r2SCAN+rVV10 gives the reaction AsCl3(g) → AsCl2* + Cl* (dissociative adsorption) at two bonded surface atoms (bare Si and bare Si) on otherwise hydrogen-covered silicon (110) surface (1.25 nm² simulation cell) (remark: not checked against measurements) an adsorption energy before reaction (negative if bound) of -0.54 eV and a reaction energy (from the separated reactants to the product) of -3.14 eV. HSE06-D3(BJ)//r2SCAN+rVV10 gives the reaction O-Co(C5H5)* + H2O → O-Co(OH)* + CpH (co-reactant's ligand exchange; following O-H* + CoCp2 → O-Co(C5H5)* + CpH; the grafted Co is bonded to one O and one OH of the surface) on hydroxylated α-cristobalite SiO2(101) with 4.9 single silanols per nm² (1.63 nm² simulation cell) (remark: not checked against measurements; its electronic state is in doubt; the reference surface isn't in its lowest form; the reference surface relaxed to a lower form) an adsorption energy before reaction (negative if bound) of -0.50 eV.